Computed values

| crystal | system | method | remark | energy gained by binding 2 separate interstitial H atoms from 5.8 Å into a-InGaZn4O7 (positive if bound), E_F at the middle of the a-InGaZn4O7 band gap [eV] |
|---|---|---|---|---|
| O vacancy with 2 added H atoms near the amorphous HfO2/amorphous InGaZn4O7 interface | in the amorphous InGaZn4O7, 0.9 Å away from interface 2 | r2SCAN meta-GGA | one site in one model; binding against interstitial H probably comes from the glass's unlike sites, not an attraction; includes a wider rearrangement of the stack; not checked against measurements | 1.30 |